Computed values

SnGe4SiN8 [Pm] was studied in PBE+D3(BJ) (remark: doubtful: it includes the strain energy of another functional's geometry), where its E_f equals -0.22 eV/atom.
Within PBE+D3(BJ), SnPtS4 [C2/m] is found to have an E_f of -0.50 eV/atom.
SrNiCd [Pnma] was studied in PBE, where its E_f equals -0.13 eV/atom.
vanadium tungsten molybdenum sulfide (VW₂MoS₈) [P-6m2, #187] was studied in SevenNet-0 (machine-learned potential) (remark: doubtful: it includes the strain energy of another functional's geometry), where its E_f equals -0.86 eV/atom.
palladium cobalt silicide (PdCoSi₂) [Pmc2₁, #26] was studied in PBEsol (remark: doubtful: it includes the strain energy of another functional's geometry), where its E_f equals -0.58 eV/atom.
Within PBE, ordered In₀.₅Al₀.₅Sb [R3m, #160] is found to have an E_f of -0.13 eV/atom.
Zr3HfO8 [R-3m] was studied in revPBE, where its E_f equals -3.37 eV/atom.
KNi₂PBr [I4mm, #107] was studied in TPSS (remark: doubtful: it includes the strain energy of another functional's geometry), where its E_f equals -0.41 eV/atom.
Li₁₂Mn₄SO₁₁ [Amm2, #38] was studied in PBEsol (remark: not the ground state), where its E_f equals -1.75 eV/atom.
Within r2SCAN, CsNC [Amm2] is found to have an E_f of -0.42 eV/atom. Experiment gives CsNC (Pm-3m) a formation enthalpy of -121 kJ/mol (298.15 K).
InGaSSe [P-6m2, #187] was studied in r2SCAN+D3(BJ), where its E_f equals -0.72 eV/atom.
Within MACE-MPA-0 (machine-learned potential), gallium scandium oxide (GaSc₃O₆) [Cm, #8] is found to have an E_f of -3.19 eV/atom.
Within PBE, tantalum nickel silicide (TaNiSi₂) [Pmm2, #25] (remark: doubtful: it includes the strain energy of another functional's geometry) is found to have an E_f of -0.27 eV/atom.
CdZnSeTe [Pmm2] was studied in r2SCAN+D3(BJ) (remark: doubtful: it includes the strain energy of another functional's geometry), where its E_f equals -0.43 eV/atom.
Within PBEsol+D3(BJ), CsCaBr₂I [Pmma, #51] is found to have an E_f of -2.18 eV/atom.
titanium vanadium boride (Ti₃VB₄) [Pm, #6] was studied in AM05 (remark: doubtful: it includes the strain energy of another functional's geometry), where its E_f equals -0.88 eV/atom.